| formula | space group | case | method | remark | result |
|---|---|---|---|---|---|
| hydroxyl-covered anatase TiO2(001) with a terminal OH density of 4.7 × 10¹⁴ cm⁻² | - | surface O atom (bonded to Ti, and to Si of the adsorbate; accepting an H bond from O; 0.1 Å above the adsorbate-free surface's top heavy atom) beside the adsorbed product of the step O-H* + SiH3(NiPr2) → O-SiH3* + HNiPr2, coverage 0.78 per nm² | HSE06 ΔSCF on r2SCAN+rVV10 geometries | its lab check passed, but had no case like this; the real surface's full reconstruction is left out; the product may have lower forms | O 1s BE (vs. E_vac of the adsorbate-free surface, one-point calibration to experiment) 536.64 eV; O 1s binding energy shift relative to the substrate peak 0.88 eV |
| free-standing monolayer 1H-MoS2 with three empty S columns encircling one ring and one adsorbed Cs atom | - | where it lands, in a periodic sheet of 75 atoms | HSE06+rVV10 on r2SCAN+rVV10 geometries | - | absolute HOMO level on the vacuum scale, atom side -5.10 eV; lowest unoccupied eigenvalue aligned to the electrostatic vacuum potential on the atom's side -4.14 eV |
| RhSi | Pnma, No. 62 | substrate-free layer, 0.93 nm thick, parallel to the (010) plane, 6 atomic layers | PBEsol on rescaled r2SCAN geometries | - | electronic density of states at the Fermi energy, N(EF) 0.383 states/(eV atom) |
| aqueous-phase reaction of H3PO4, aided by H3O⁺, with the silicon nitride model compound Si(NHSiH3)3-NH2 to break the Si–N bond | - | 3 further explicit waters, etchant at 1 mol/L, its parts already together, associative path | ωB97M-V/SMD//B3LYP-D4 | this method missed its lab check | product-complex free energy at 25 °C, referenced to the free reactants -85.9 kJ/mol |
| Ge vacancy near the interface of HfO2/SiO2 on Si0.75Ge0.25(001) pseudomorphically strained to Si | - | 3.1 Å into the Si0.75Ge0.25 from interface 4, the lower (001) face of Si0.75Ge0.25 against SiO2, at a site bonded to 2 Ge + 2 Si | HSE06 | one site in one model; not converged with the cell's size; this method missed its lab check | trap energy ET − EV for the -1/-2 transition, with respect to the Si0.75Ge0.25 valence band 0.66 eV; thermodynamic transition level (-1/-2), energy below the conduction band edge of Si0.75Ge0.25 0.25 eV; (-1/-2) charge transition level above the VBM of amorphous HfO2 4.16 eV; (-1/-2) charge transition level below the CBM of amorphous HfO2 1.40 eV; (-1/-2) charge transition level above the VBM of amorphous SiO2 4.72 eV; (-1/-2) charge transition level below the CBM of amorphous SiO2 2.75 eV |
| H transfer from adsorbed SiHCH2CHCH2 to the Ni/Si-terminated NiSi(010) surface (unit cell with b < a < c) to give SiCH2CHCH2* and H* | - | - | rev-vdW-DF2 | not checked against measurements | reaction energy relative to isolated adsorbed species, without coadsorbate interactions 0.00 eV |
| MoP | P-6m2, No. 187 | substitutional Bi impurity at the Mo site (Bi_Mo) | optB86b-vdW on r2SCAN geometries | not checked against measurements | heat of solution of bismuth (references: bulk Bi and bulk Mo) 5.79 eV |
| Co | Fm-3m | adsorbed atomic Cl on the (111) surface, unreconstructed, with the B step (close-packed, with a triangular microfacet), on the vicinal (332) surface with terraces 11.3 Å wide, one Cl per 7.3 Å of step, with Cl at the step, bonded to 2 Co of the step's edge | PBEsol | converged only to about 0.04 eV | WF shift vs. the pristine surface 0.26 eV |
| silicon substituted on the hafnium site at the 180° domain wall on (010) in ferroelectric Pca2_1 Hf0.5Zr0.5O2 | - | with the tetragonal pattern reversed and the polar layers in register, which is locally Pbca, cations ordered in planes that alternate along c, at +1% biaxial strain across the polar axis, charge 0, defect at (0, 0, 0) of the non-polar parent's cell, one defect per 53 Å² of wall, wall moving with oxygen crossing the cation plane | HSE06 on r2SCAN+rVV10 geometries | not checked against measurements; a lower path may be missing | migration barrier for the domain-wall step through the defect, easier direction 0.773 eV; activation energy of the single wall step that crosses the defect, taken in the harder direction 1.053 eV; maximum cumulative energy rise as the domain wall passes the defect, easier direction 1.370 eV; overall activation energy for the domain wall to cross the defect, harder direction 1.370 eV |
| the gas-phase ligand exchange Co(tmeda)Cl2 + Zn(C2H5)2 → Co(tmeda)(C2H5)Cl + Zn(C2H5)Cl | - | tmeda: tetramethylethylenediamine | ωB97X-D3(BJ) | - | 298 K reaction entropy at 1 bar -1.4 J/(mol K); change in zero-point energy on reaction -1.9 kJ/mol |
| gas-phase ion-pair formation e⁻ + Pt(OH)(hfac) → Pt(hfac)⁺ + OH⁻ + e⁻ | - | hfac: hexafluoroacetylacetonato | B2GP-PLYP-D3(BJ)//ωB97X-D3(BJ) | not checked against measurements | minimum energy thermochemically required for the reaction at 0 K 9.89 eV |
| gas-phase reaction MoOCl4 + HBr → MoOBrCl3 + HCl | - | - | ωB97X-D3(BJ) | - | entropy of the singlet transition state relative to the separated reactants at 298 K and 1 bar -147.7 J/(mol K); change in zero-point energy on going from the free reactants to the singlet transition state -1.3 kJ/mol |
| amorphous ternary oxide containing gallium and zinc in a mole ratio of 5 to 1 | - | O atom (bonded to 3 Ga and 1 Zn; to 2 Ga and 1 Zn without the defect; 2.84 Å from the defect) at interstitial H (charge -1; as H on metal; nearest metals Ga at 1.5 Å, Zn at 2.0 Å, Ga at 3.0 Å, Ga at 3.3 Å and Ga at 3.3 Å) | HSE06 on r2SCAN geometries | such values missed their lab check; a learned potential made the glass; usually not the lowest form at this charge; includes a lasting rearrangement of the glass | ¹⁷O quadrupole coupling C_Q (eQV_zz/h) 3.61 MHz |
| diamond-cubic Ge | - | vanadium at a substitutional site, at the measured lattice, charge -1, spin 1, about Td symmetry, nucleus: V with 4 Ge at 2.46 to 2.47 Å, part of the defect and with the most spin | r2SCAN on HSE06 geometries | - | N↑ − N↓ in the atom's Voronoi cell 2.197 electrons |
| reaction Ru(C6H6)(tmm)* → Ru(CH2C(CH)CH2)(C6H6)* + H* on Ru(0001) precovered with 7.5 NH per nm² | - | 1.59 nm² cell, tmm: trimethylenemethane | RPBE//rev-vdW-DF2 | the layer has a lower arrangement that the search missed; the reactant is unbound in this method, so this means little | activation energy (Ea) relative to the adsorbed reactant state 0.53 eV |
| low-density amorphous structure of InGaZnO4 at 4.75 grams per cubic centimetre | - | H atom (neighbours Zn at 1.75 Å (which has 3 O), In at 1.98 Å (4 O), In at 2.02 Å (4 O); nearest O at 2.55 and 2.61 Å) at an O vacancy holding one H (charge 0; as H on metal; the missing O was bonded to 3 In; nearest metals In at 1.8 Å, In at 2.0 Å, In at 2.2 Å, Zn at 3.1 Å and Zn at 3.3 Å) | HSE06 on r2SCAN geometries | a learned potential made the glass; it may ionize in a larger cell; this form is never the stable one in HSE06 | spin-up minus spin-down s-electron count in the atomic PAW sphere 0.038 electrons |
| α-cristobalite SiO2(101) surface with 4.9 single silanol groups per nm² | - | band of the antisymmetric Si-O stretch of O bonded to La and two Si (one mode per cell) at the reacting site after the step La-O-H* + HfCl4 → La-O-HfCl3* + HCl (earlier: LaCp3 binds at O-H and loses Cp as CpH, then H2O replaces the grafted group's Cp with OH, releasing CpH (twice)), 1.6 nm² cell | r2SCAN+rVV10 | such values missed their lab check in r2SCAN+rVV10; the product may have lower forms | wave number (harmonic) 1064 1/cm; vibrational wavenumber in the harmonic approximation with hydrogen exchanged for deuterium 1060 1/cm |
| 4H-SiC | P63mc | P on Si's site next to S on C's site, 4H polytype, charge +1, on the Si site with 4 C at 1.88 to 1.89 Å and the C site with 4 Si at 1.88 to 1.90 Å, atom: C with 1 P at 1.81 Å and 3 Si at 1.89 to 1.91 Å, 1.8 Å from the defect | r2SCAN | - | ground-state Bader charge of C -2.49 e; Δq_Bader(C) relative to the pristine bulk 0.24 e |
| monoclinic ZrO2 | P21/c | Ge on Zr's site next to Si on Zr's site, charge +1, C1 symmetry | PBEsol at r2SCAN's lattice | - | mean Si–O distance (defect Si to 4 O neighbours) 1.675 angstrom |
| sp²-bonded a-BN with one extra Sr atom | - | charge 0, mean over cells' lowest sites | r2SCAN+rVV10 on r2SCAN geometries | not checked against measurements; the glass is a bond-switching model; charge or spin leaves the guest in some cells; the glass settled further in some cells | solution energy with respect to elemental bulk Sr -2.54 eV; solution energy (atomic Sr reference) -4.52 eV |
| hydroxylated β-Ga2O3(010), with 5.8 terminal OH and 5.8 bridging OH per nm², after adsorbing 5.8 HF per nm² | - | 1.37 nm² cell | r2SCAN+rVV10 | the starting surface has a lower form | avg. Bader partial charge, added H on 1 O 0.66 e; average H–O bond length of added H bonded to 1 O 1.038 angstrom |
| alpha-Al2O3 | R-3c, No. 167 | Si-La pair (Si_Al–La_Al), charge -1, atom: Al with 6 O at 2.00 to 2.04 Å and 1 Si at 2.30 Å, 2.3 Å from the defect | r2SCAN | - | ground-state Bader charge of Al 2.46 e; Δq_Bader(Al) relative to the pristine bulk -0.05 e |
| Nb_6 cluster on the clean GaN(10-10) surface | - | lowest heaped or upright form | r2SCAN+rVV10 | - | shortest Nb-Nb distance in the cluster 2.29 angstrom; distance to the nearest surface N atom 1.97 angstrom; cluster net charge from Bader analysis 2.47 e; net Hirshfeld spin moment of the cluster 1.4 μB; metal–support adhesion energy of the whole cluster, with the free cluster held in its adsorbed shape (positive if bound) 13.37 eV |
| the reaction Cu(P(CH3)3)Cp(g) + 2 AlH3(N(CH3)3)(g) → CuAl(s) + AlCp(g) + 2 N(CH3)3(g) + P(CH3)3(g) + 3 H2(g) | - | - | ωB97M(2) with measured sublimation enthalpies and rev-vdW-DF2's formation energy of the solid | the same calculation in ωB97M-V missed its lab check | ΔH_rxn(298 K) 0.76 eV |
| HfZrO4 | Pc | Ga on Hf's site next to N on O's site, polar orthorhombic phase, Hf and Zr in alternate (001) planes, charge -1, spin 1/2, on the O site with 2 Hf and 1 Zr at a mean 2.11 Å, about C1 symmetry, nucleus: O with 2 Zr at 2.05 to 2.15 Å and 1 Hf at 2.13 Å, 2.86 Å from the atom with the most spin | HSE06 | this charge is never the stable one | principal component of A(¹⁷O) with the smallest absolute value -4.76 MHz; principal component of A(¹⁷O) with the second-largest magnitude -4.85 MHz; ¹⁷O principal hyperfine coupling constant (largest in magnitude) -15.6 MHz; core contribution to the ¹⁷O Fermi contact term 2.73 MHz |
| gaseous MoCl4 | - | name: molybdenum tetrachloride | binary-encounter-Bethe (BEB) theory on G0W0 levels//ωB97X-D3(BJ) | not checked against measurements | maximum total EI cross section 18.2 Å²; electron energy at the peak of the ionisation cross section 70 eV |
| Si(001)/SiO2/HfO2 stack | - | O vacancy (charge 0; 0.2 Å into the Si from the Si/SiO2 interface at the channel's lower face; nearest its centre are Si at 1.3 Å, Si at 1.3 Å and O at 2.3 Å) in a stack | PBEsol on HSE06 geometries | atoms' shifts narrowly missed their lab check; one small model of the interface | defect-induced Si 2p BE shift without final-state effects (one atom 1.3 Å from the defect center, lower signed value of the 2 site types there) -0.23 eV; initial-state Si 2p BE shift due to the defect for the atom with the higher of 2 distinct values 1.3 Å from its center -0.17 eV; defect-induced O 1s core-level binding-energy shift without final-state effects, for an individual atom 2.3 Å from the defect centre 0.05 eV; defect-induced O 1s core-level binding-energy shift without final-state effects, for an individual atom 2.4 Å from the defect centre 0.02 eV; defect-induced O 1s core-level binding-energy shift without final-state effects, for an individual atom 2.9 Å from the defect centre -0.01 eV; defect-induced Si 2p BE shift without final-state effects (one atom 3.0 Å from the defect center, lower signed value of the 2 site types there) -0.01 eV |
| m-HfO2 | - | substitutional Rh impurity at the Hf site (Rh_Hf) | HSE06 | less sure for a partly filled d or f shell; a charge may not be stable; an unsure finite-size correction; the host's gap may be too narrow | ε(-3/-5) − Ev 5.57 eV; Ec − ε(-3/-5) 0.16 eV |
| TiN(001)/monoclinic HfO2(010)/TiN(001) capacitor | - | N atom (bonded to 6 Ti at 2.08 to 2.23 Å; 3.0 Å from the defect's centre; 2.1 Å into the electrode from the electrode's other outer plane) at O on N's site (4.2 Å into the electrode from the electrode's outer plane) in a stack | r2SCAN ΔSCF | atoms' shifts narrowly missed their lab check; one small model of the interface; the stack has a lower, rebuilt form | ΔBE (N 1s, same atom, with defect minus without) 0.10 eV |
| H/Si(110) at a coverage of one H on every top-layer Si atom | - | etch step (*Si)(*SiH)2Si• + NF3(g) → (*Si)(*SiH)2SiF + NF2(g) (the dangling bond taking F from NF3), 1.25 nm² cell | r2SCAN+rVV10 | - | new Si-F bond length in the product 1.62 angstrom |
| the reaction Ir(CH2CHCH2)3* → Ir(CH2CHCH2)2(CH2CHCH)* + H* on Ir(111) precovered with 3.1 CH2CHCH2 per nm² | - | 1.61 nm² cell | harmonic transition-state theory on RPBE//rev-vdW-DF2 | the barrier may be far too high, as the path may not begin at the reactant's lowest pose; may be too fast, as any rise to the separated fragments isn't counted; the reactant is unbound in this method, so this means little | log10 k_fwd (s⁻¹) at 200 °C 9.0; log10 k_fwd (s⁻¹) at 300 °C 9.7; log10 k_fwd (s⁻¹) at 400 °C 10.2 |
| lone Mn atom adsorbed on Au(111) with both in-plane lattice constants expanded by 3% | - | - | transition-state theory on PBEsol with r2SCAN+rVV10's prefactor | not checked against measurements | adatom hop rate per path along the easy diffusion direction at 25 °C 1.4e+11 s⁻¹ |